First-principles data

compound; functional; remark; result
F-43m ZnSe(110)/F-43m InP(110) stack; r2SCAN+rVV10; this method missed its lab check; conduction band offset ΔE_c (positive if lower in InP) 0.35 eV
film of largely disordered LuPt on a-HfO₂, with 7 interfacial O atoms per nm²; r²SCAN; "a learned potential made the glass; this method failed its lab check"; effective workfunction Φ_eff 3.848 eV